InAl2N3 (P-3m1, no. 164), at 6 GPa
functional: DFT-r2SCAN
ΔV/V: -2.345 %

Pb3CdSe3Te (R3m, no. 160)
functional: DFT-r2SCAN
lowest zone-centre optic mode frequency (negative when imaginary): 33.69 cm^-1

LuSb2O4Cl (P4/mmm, no. 123), +1.6% biaxial strain in the (100) plane
functional: DFT-HSE06
calculated energy gap: 1.81 eV

RhPt2Zn3 (P4/mmm, no. 123)
functional: DFT-HSE06
remark: doubtful: it includes the strain energy of another functional's geometry
enthalpy of formation: -0.68 eV/atom

ZrSnPtS6 (P3m1, no. 156), +1.5% shear strain between [11-20] and [1-100]
functional: HSE06+D3(BJ)
lowest zone-centre optic mode frequency (negative when imaginary): 30.87 cm^-1

SnSi3 (Pmmn, no. 59), -0.75% biaxial strain in the (010) plane
functional: DFT-HSE06
calculated energy gap: 0.77 eV

BaRaCaWO6 (F-43m, no. 216)
functional: r²SCAN+D3(BJ)
calculated energy gap: 3.29 eV

SrNiP (P-6m2, no. 187), on the lattice of SrPtP
functional: MACE-MPA-0 (machine-learned potential)
remark: without LO-TO splitting
maximum zone-center phonon frequency (no LO-TO splitting): 212 cm^-1

CuCoP (F-43m)
functional: rev-vdW-DF2
calculated energy gap: 0.00 eV

NbWSbP (Imm2, no. 44)
functional: DFT-PBEsol
lowest zone-centre optic mode frequency (negative when imaginary): 127.5 cm^-1
electron-phonon coupling parameter: 0.340
electron mean free path λ (300 K): 7.124 nm

ZrAs2O6F2 (P-3m1, no. 164), at 2 GPa
functional: HSE06+D3
remark: without LO-TO splitting
maximum zone-center phonon frequency (no LO-TO splitting): 1053 cm^-1

Li5BrI4 (I4/mmm)
functional: PET-MAD-S 1.6 (machine-learned potential)
B0: 21 GPa